{"compound": "Cd2HgS2Se", "space_group": "Cmc21", "method": "r²SCAN", "cell length a [Å]": 12.69, "b lattice parameter [Å]": 7.323, "lattice parameter c [Å]": 6.899}
{"compound": "monoclinic La2ZnIrO6(010) slab", "space_group": "P2_1/c, monoclinic", "system": "11.5 Å thin film", "method": "HSE12s", "highest spin moment of any atom [Bohr magnetons]": 0.599}
{"compound": "monoclinic Ag2Zn3Ga2(001) slab", "space_group": "C2/m, monoclinic", "system": "6.5 Å thin film", "method": "r2SCAN+SOC", "density of states within about 0.2 eV of the Fermi energy [states/eV per atom]": 0.303}
{"compound": "monoclinic ordered Ga0.6Al0.4As0.6Sb0.4", "space_group": "Cm, monoclinic", "method": "PET-MAD-S 1.6 (machine-learned potential)", "G_Hill [GPa]": 36.35, "isotropic Young's modulus in the Voigt–Reuss–Hill (VRH) scheme [GPa]": 90.65, "Poisson's ratio (Voigt–Reuss–Hill average)": 0.247, "HV (empirical estimate) [GPa]": 5.489, "longitudinal sound velocity vl (polycrystalline) [km/s]": 4.735, "isotropic aggregate VS [km/s]": 2.745}